Relaxed structures from a DFT study of these cases:
- bulk polar (Pca21) Hf0.5Zr0.5O2; ordered alloy, stress-free
- bulk rock-salt HfN; stress-free
- a shorted capacitor of polar (Pca21) Hf0.5Zr0.5O2 (001) between Hf-ended HfN(111) electrodes; 8 cation planes thick, ordered alloy, rock-salt HfN strained to fit the film, abrupt single-domain model

They can include metastable forms, forms that only their symmetry keeps from distorting, and reference structures, such as a clean host or a free molecule. Many lattices were held, and may come from another functional. Learned potentials proposed many of the starting structures, and made any amorphous part.

A periodic stack of film and electrode (64 Hf, 30 N, 96 O and 24 Zr atoms), relaxed in r2SCAN+rVV10 with its third lattice vector free:
214
Lattice="5.2453 0 0 0.0046 15.1053 0 1.5148 5.553 31.3288" pbc="T T T"
Zr 2.285 12.619 0.021
O 3.352 5.96 0.676
O 0.738 6.57 0.726
O 3.358 11.04 0.727
O 3.38 0.958 0.77
O 0.762 1.526 0.817
O 0.679 11.601 0.879
O 1.329 3.982 1.064
O 3.981 8.586 1.065
O 1.322 9.047 1.107
O 3.949 13.647 1.079
O 3.984 3.555 1.168
O 1.309 14.058 1.196
Zr 2.699 4.989 2.418
Hf 5.329 7.662 2.415
Zr 2.681 10.046 2.435
Hf 5.32 2.626 2.473
Hf 5.286 12.719 2.492
Zr 2.688 15.074 2.475
O 1.832 1.639 3.23
O 4.446 6.012 3.195
O 1.823 6.672 3.181
O 1.802 11.704 3.24
O 4.453 0.974 3.25
O 4.416 11.061 3.259
O 3.747 3.641 3.705
O 1.106 4.008 3.674
O 3.743 8.671 3.669
O 1.092 9.03 3.688
O 3.732 13.709 3.708
O 1.096 14.067 3.742
Zr 2.38 2.635 4.996
Hf 4.991 4.99 4.968
Zr 2.371 7.669 4.967
Hf 4.987 10.017 4.981
Zr 2.363 12.693 5.013
Hf 4.991 15.054 5.011
O 0.611 1.625 5.737
O 3.244 5.978 5.692
O 0.62 6.661 5.731
O 3.247 11.005 5.736
O 3.245 16.041 5.731
O 0.613 11.682 5.764
O 3.956 3.626 6.238
O 1.308 4.006 6.218
O 3.953 8.65 6.244
O 1.315 9.035 6.248
O 3.954 13.678 6.267
O 1.306 14.064 6.274
Hf 5.315 2.643 7.51
Zr 2.687 5 7.503
Hf 5.33 7.691 7.508
Zr 2.697 10.033 7.53
Hf 5.329 12.712 7.544
Zr 2.703 15.053 7.534
O 1.827 1.655 8.215
O 4.448 6.019 8.241
O 1.815 6.693 8.259
O 4.453 11.036 8.293
O 1.836 11.729 8.257
O 4.446 16.077 8.286
O 1.111 4.016 8.732
O 3.755 3.642 8.755
O 3.762 8.665 8.803
O 1.114 9.05 8.805
O 3.769 13.695 8.808
O 1.126 14.08 8.813
Zr 2.394 2.604 10.025
Hf 5.005 4.999 10.005
Zr 2.367 7.683 10.065
Hf 4.983 10.01 10.07
Zr 2.378 12.719 10.085
Hf 4.987 15.047 10.077
O 0.612 16.742 10.741
O 3.263 6.012 10.758
O 3.258 11.016 10.832
O 0.628 11.678 10.8
O 0.633 6.643 10.859
O 3.277 16.069 10.855
O 1.338 3.994 11.214
O 3.961 3.669 11.261
O 3.949 13.685 11.347
O 3.952 8.653 11.367
O 1.307 9.036 11.363
O 1.306 14.065 11.351
Hf 5.319 2.697 12.506
Zr 2.667 5.005 12.544
Hf 5.335 7.678 12.62
Zr 2.712 10.009 12.628
Hf 5.33 12.674 12.582
Zr 2.713 15.027 12.694
O 1.732 16.739 13.218
O 4.399 6.064 13.404
O 1.803 6.687 13.401
O 4.466 10.991 13.42
O 1.831 11.695 13.363
O 4.383 16.225 13.499
O 1.081 4.099 13.654
O 3.752 3.654 13.764
O 3.863 13.595 13.844
O 1.097 14.048 13.843
O 3.781 8.625 13.942
O 1.156 9.045 13.941
Hf 4.985 4.874 15.046
Zr 2.568 17.417 14.995
Zr 2.364 12.796 15.111
Hf 4.935 15.071 15.114
Zr 2.324 7.644 15.206
Hf 4.936 9.928 15.183
O 1.106 3.646 16.067
O 0.978 6.237 16.09
O 3.6 6.208 16.13
O 1.011 11.265 16.081
O 3.644 11.359 16.1
O 3.715 3.668 16.248
O 1.028 16.31 16.209
O 3.844 13.852 16.399
O 0.992 8.713 16.471
O 3.669 8.811 16.497
O 1.12 13.767 16.462
Zr 2.575 15.258 17.198
Zr 2.292 4.881 17.401
Hf 4.911 7.295 17.421
Hf 4.989 12.405 17.412
Hf 5.021 17.698 17.364
Zr 2.288 10.118 17.548
O 3.973 16.342 18.631
O 1.524 17.941 18.579
O 4.072 10.816 18.678
O 1.384 12.086 18.709
O 4.096 13.592 18.883
O 1.445 15.077 18.918
Hf 5.742 4.516 19.83
Hf 3.144 18.057 20.011
Hf 3.167 6.078 20.217
Hf 5.922 7.682 20.247
Hf 3.281 9.194 20.222
Hf 5.841 10.652 20.21
Hf 3.186 12.136 20.226
Hf 5.815 16.592 20.16
Hf 5.839 13.627 20.262
Hf 3.217 15.08 20.253
N 4.082 4.362 21.227
N 1.174 5.943 21.299
N 4.257 7.826 21.456
N 4.063 16.65 21.502
N 1.41 18.141 21.456
N 1.504 9.199 21.629
N 4.098 10.68 21.616
N 1.459 12.145 21.616
N 4.089 13.635 21.636
N 1.447 15.152 21.591
O 3.189 6.119 22.252
Hf 2.262 4.494 22.791
Hf 4.894 18.208 22.804
Hf 5.035 6.165 22.916
Hf 4.961 9.151 22.944
Hf 2.352 10.674 22.944
Hf 4.948 15.203 22.92
Hf 2.335 16.673 22.893
Hf 2.364 7.718 23.001
Hf 4.97 12.164 22.953
Hf 2.328 13.687 22.952
N 3.213 18.23 24.247
N 5.837 4.639 24.261
N 5.846 7.642 24.345
N 5.846 10.672 24.343
N 3.216 12.17 24.333
N 5.834 13.675 24.313
N 3.212 15.183 24.307
N 5.833 16.707 24.254
N 3.223 9.164 24.367
N 3.208 6.177 24.554
Hf 4.096 16.716 25.613
Hf 1.483 18.229 25.592
Hf 4.084 4.615 25.659
Hf 1.447 6.126 25.74
Hf 1.47 9.157 25.734
Hf 4.09 10.667 25.733
Hf 1.472 12.183 25.724
Hf 4.091 13.698 25.689
Hf 1.469 15.205 25.66
Hf 4.099 7.658 25.789
N 2.357 16.705 26.949
N 2.326 10.677 27.048
N 4.945 12.203 27.019
N 2.34 13.726 27.015
N 4.975 15.206 26.984
N 4.98 18.211 26.954
N 2.349 19.726 27.017
N 4.956 6.139 27.068
N 2.346 7.64 27.093
N 4.966 9.156 27.089
Hf 5.851 16.715 28.31
Hf 3.21 18.197 28.306
Hf 3.209 9.2 28.447
Hf 5.797 10.686 28.374
Hf 3.149 12.229 28.381
Hf 5.839 13.695 28.412
Hf 3.259 15.205 28.371
Hf 5.856 19.699 28.38
Hf 3.218 6.116 28.455
Hf 5.844 7.672 28.528
O 2.383 16.683 29.727
O 4.946 18.164 29.657
O 5.082 15.199 29.785
O 4.989 9.324 29.879
O 2.322 13.917 29.87
O 2.393 19.532 29.857
Zr 3.916 13.133 31.231
Hf 6.583 15.561 31.247
Hf 6.548 5.57 31.312
Zr 3.927 8.084 31.278
Hf 6.547 10.516 31.299
